DFT results

1. Hf<sub>2</sub>Cr<sub>3</sub>Ir (space group No. 194): r2SCAN meta-GGA R at λ = 450 nm 56 %, R at λ = 550 nm 56 %, R at λ = 633 nm 57 %, R at λ = 650 nm 57 %
2. SrFeN<sub>3</sub> (space group No. 63): r2SCAN meta-GGA computed smallest valence-to-conduction band separation at the same k-point 0.42 eV
3. BiMoO<sub>4</sub>Cl (space group No. 12): r2SCAN shifted to the HSE06 gap photon energy hν at the 1 per micron onset of direct absorption 4.52 eV, computed offset of the absorption onset above the band gap 0.19 eV, photon energy hν at the 10 per micron onset of direct absorption 4.74 eV, direct optical absorption coefficient α at λ = 589 nm 0.00 per μm, ideal solar cell efficiency for a 0.5 μm thick absorber with direct absorption only 0.0 %
4. Cu2HgGeTe2Se2 (space group Fmm2): r2SCAN+rVV10 stiffness coefficient c<sub>11</sub> 101 GPa, stiffness coefficient c<sub>12</sub> 31.9 GPa, stiffness coefficient c<sub>13</sub> 49.1 GPa, stiffness coefficient c<sub>22</sub> 91.9 GPa, stiffness coefficient c<sub>23</sub> 51.6 GPa, stiffness coefficient c<sub>33</sub> 74.6 GPa
5. triclinic Li6CuB4O10 (space group P-1): r2SCAN meta-GGA stiffness coefficient c<sub>24</sub> -19.3 GPa, stiffness coefficient c<sub>25</sub> 6.1 GPa, stiffness coefficient c<sub>26</sub> -32.8 GPa, stiffness coefficient c<sub>34</sub> 20.1 GPa, stiffness coefficient c<sub>35</sub> -24.2 GPa, stiffness coefficient c<sub>36</sub> -8.6 GPa
6. Ca<sub>4</sub>Ir<sub>2</sub>Zn<sub>3</sub> (space group No. 12): r2SCAN meta-GGA E<sub>f</sub> -0.38 eV atom⁻¹
7. La<sub>2</sub>AgSn (space group No. 225): r2SCAN meta-GGA R at λ = 450 nm 53 %, R at λ = 550 nm 50 %, R at λ = 633 nm 51 %, R at λ = 650 nm 52 %
8. CrRh<sub>3</sub>As<sub>4</sub> (space group No. 6): r2SCAN meta-GGA volume dependence of the magnetic moment, ∂ln m/∂ln V 2.00, bulk modulus B 141 GPa
9. La<sub>2</sub>YHfAs<sub>4</sub> (space group No. 10): r2SCAN+rVV10 stiffness coefficient c<sub>11</sub> 158 GPa, stiffness coefficient c<sub>12</sub> 44.2 GPa, stiffness coefficient c<sub>13</sub> 62.9 GPa, stiffness coefficient c<sub>22</sub> 156 GPa, stiffness coefficient c<sub>23</sub> 63.1 GPa, stiffness coefficient c<sub>33</sub> 147 GPa
10. Zr3NbN4 (space group R-3m): r2SCAN meta-GGA N(E<sub>F</sub>) 0.35 per eV per atom
11. Sc<sub>2</sub>W<sub>3</sub>Si<sub>4</sub> (space group No. 14): r2SCAN meta-GGA optical absorption per unit volume of a small spherical particle in water between 400 and 700 nm 13 μm²/μm³, optical absorption per unit volume of a small spherical particle in water between 700 and 1350 nm 4.7 μm²/μm³
12. Zr<sub>2</sub>Co<sub>15</sub>Ni<sub>2</sub> (space group No. 166): r2SCAN meta-GGA volume 12.1 A^3/atom
13. Rb<sub>2</sub>NaZnF<sub>6</sub> (space group No. 225): r2SCAN meta-GGA E<sub>f</sub> -2.65 eV atom⁻¹
14. Sc<sub>4</sub>CSe<sub>3</sub> (space group No. 65): r2SCAN meta-GGA G-modulus 67.6 GPa, E-modulus 165 GPa, negative ratio of transverse to axial strain 0.22, D<sub>calc</sub> 4.82 g/cm³, bulk modulus B 99.1 GPa, elastic anisotropy (universal index) 0.16
15. Sm2BiHO (space group I-4m2): r2SCAN meta-GGA shortest Sm–H bond length 2.33 Å, shortest Sm–O bond length 2.33 Å, shortest Sm–Bi bond length 3.40 Å
16. CsMnNpCl<sub>6</sub> (space group No. 74): r2SCAN+U shortest Mn–Cl bond length 2.42 Å, shortest Np–Cl bond length 2.75 Å, shortest Cs–Cl bond length 3.43 Å
17. Au<sub>5</sub>Si<sub>2</sub>Bi<sub>2</sub> (space group No. 2): r2SCAN meta-GGA stiffness coefficient c<sub>44</sub> 12.2 GPa, stiffness coefficient c<sub>55</sub> 16.8 GPa, stiffness coefficient c<sub>66</sub> 6.3 GPa, stiffness coefficient c<sub>14</sub> 5.4 GPa, stiffness coefficient c<sub>15</sub> -0.2 GPa, stiffness coefficient c<sub>16</sub> 0.7 GPa
18. Nd4Si2O7Se3 (space group I41/amd): r2SCAN meta-GGA hole effective mass m<sub>h</sub>* in the (001) plane 1.3 m_0, effective mass of holes in the c direction 0.91 m_0
19. ScMgInSn (space group Pmmm): r2SCAN meta-GGA ρλ product along the least favorable axis 13.1 ×10⁻¹⁶ Ω m²
20. Nb<sub>3</sub>PTe<sub>3</sub> (space group No. 176): r2SCAN meta-GGA average Bader charge of Nb 1.14 e, average Bader charge of P -1.38 e, average Bader charge of Te -0.68 e
21. Ba<sub>2</sub>YSe<sub>3</sub> (space group No. 164): r2SCAN+rVV10 interband imaginary permittivity ε″ at 3 eV 0.61, interband imaginary permittivity ε″ at 5 eV 5.8
22. FeCo<sub>6</sub> (space group No. 166): r2SCAN meta-GGA Fe atomic magnetic moment μ(Fe) 2.96 μB
23. C<sub>21</sub>H<sub>14</sub>N<sub>2</sub>OS (space group No. 2): r2SCAN+rVV10 ΔE(VB1–VB2) 0.10 eV
24. Zr<sub>2</sub>CrSi<sub>2</sub> (space group No. 12): r2SCAN meta-GGA stiffness coefficient c<sub>11</sub> 229 GPa, stiffness coefficient c<sub>12</sub> 100 GPa, stiffness coefficient c<sub>13</sub> 69.7 GPa, stiffness coefficient c<sub>22</sub> 228 GPa, stiffness coefficient c<sub>23</sub> 87.0 GPa, stiffness coefficient c<sub>33</sub> 278 GPa
25. ordered Sc<sub>2</sub>Te<sub>2.5</sub>Se<sub>0.5</sub> (space group No. 12): r2SCAN+rVV10 bulk elastic modulus 42 GPa
26. LaY2Pd9 (space group R-3m): r2SCAN meta-GGA average Bader volume of La 21.3 Å³, average Bader volume of Y 15.4 Å³, average Bader volume of Pd 18.9 Å³
27. CaPd3Ti4O12 (space group Im-3): r2SCAN meta-GGA stiffness coefficient c<sub>11</sub> 405 GPa, stiffness coefficient c<sub>12</sub> 146 GPa, stiffness coefficient c<sub>44</sub> 94.2 GPa
28. CsC<sub>2</sub>N<sub>7</sub>O<sub>6</sub> (space group No. 2): r2SCAN meta-GGA per-atom electron population of the occupied O(2p) states 4.3, occupied O 2p band centre relative to the VBM -3.77 eV
29. Rb2KPbF8 (space group P2/m): r2SCAN meta-GGA per-atom electron population of the occupied Pb(6p) states 0.7, occupied Pb 6p band centre relative to the VBM -2.33 eV, per-atom electron population of the occupied F(2p) states 5.6, occupied F 2p band centre relative to the VBM -0.93 eV
30. AlSeI (space group No. 29): r2SCAN+rVV10 effective mass of holes in the c direction 1.7 m_0, hole effective mass along a 2.9 m_0, effective hole mass parallel to b 4.8 m_0
31. NaTi<sub>3</sub>Bi<sub>5</sub> (space group No. 191): r2SCAN+rVV10 EFG tensor eigenvalue V<sub>zz</sub> for Na 0.11 ×10²¹ V/m², EFG asymmetry (Na) 0.00, unsigned quadrupole coupling constant (QCC) of Na 0.284 MHz, highest zero-field quadrupole resonance frequency of the Na nuclei 0.142 MHz, EFG tensor eigenvalue V<sub>zz</sub> for Ti -6.03 ×10²¹ V/m², EFG asymmetry (Ti) 0.48
32. KZrVF<sub>7</sub> (space group No. 52): r2SCAN+U B/G 1.54, longitudinal wave velocity 4.53 km/s, sound velocity v<sub>T</sub> (shear mode) 2.67 km/s, average sound velocity 2.96 km/s, characteristic Debye temperature Θ 365 K, κ<sub>ph</sub>,min 0.94 W/(m·K)